Computed values

With HSE06, we obtain for Rh on Si's site in 4H-SiC in P63mc (on the hexagonal site of Si, net spin 2 μB at charge -1 and 3 μB at charge -2) (remark: such values missed their lab check) a PL FWHM (0 K, hole capture, initial charge -2) of 0.34 eV.
Calculations on a substitutional Pt impurity (Pt_Si) in diamond cubic Si in Fd-3m (total spin moment of 0 μB in the +2 charge state and 1 μB in the +1 charge state) with DD-r²SCAN (remark: such values missed their lab check) yield an emission linewidth at 0 K for electron capture by the +2 charge state of 0.10 eV.
With r2SCAN, we obtain for a Hg atom occupying a Hf lattice site (Hg_Hf) in baddeleyite-type HfO2 (total spin moment of 0 μB in the +2 charge state and 1 μB in the +1 charge state) (remark: such values missed their lab check) an emission linewidth at 0 K for electron capture by the +2 charge state of 0.47 eV.
Calculations on a C–H defect pair (C_Si–H_i) in β-Si3N4 in P6_3/m (total magnetic moment 1 μB for q = -2 and 0 μB for q = -3, metastable configuration at q = -3) with DD-r²SCAN (remark: it has rearranged away from the named sites; one charge is never the lowest (negative U); such values missed their lab check) yield a PL FWHM (0 K, hole capture, initial charge -3) of 0.80 eV.